First-principles data

Within PET-OMat-S (machine-learned potential), monoclinic GaAlSe3 (space group C2/m, No. 12) (+1% (001) biaxial strain) is found to have a strain energy Es of 1.944 meV per atom and an average in-plane normal stress (+ tensile, − compressive) of 1.302 GPa.

Within PBEsol, tetragonal Ba2MgCl4I2 (space group I4/mmm, No. 139) (remark: doubtful) is found to have an electron effective mass m* of 0.42 m0.

orthorhombic Fe3Co4PtPd4 (space group Pmm2, No. 25) (-1.5% (010) biaxial strain) was studied in MACE-MPA-0 (machine-learned potential), where its volume equals 13.2 Å^3/atom.

Within B3LYP, trigonal Si3Ge2Sn (space group P3m1, No. 156) (-0.5% (0001) biaxial strain) is found to have a calculated smallest valence-to-conduction band gap at the same k-point of 1.499 eV.

Within r²SCAN, Pd3NiGeSi3 (space group Pm) is found to have a DOS near EF (about ±0.2 eV) of 0.254 states/eV per atom.

monoclinic ordered CdSn2S1.5Se1.5 (space group P2/m, No. 10) was studied in PBEsol, where its volume equals 23.8 Å^3/atom.

Within PBE, orthorhombic ordered Ge0.25Si0.75O2 (space group Cmmm, No. 65) (remark: without LO-TO splitting) is found to have a top zone-centre optical mode of 877 1/cm.

Within LAK, orthorhombic V3WO8 (space group Cmmm, No. 65) (cell parameters taken from Nb3WO8) is found to have a net magnetic moment μ of 0.42 Bohr magnetons per atom.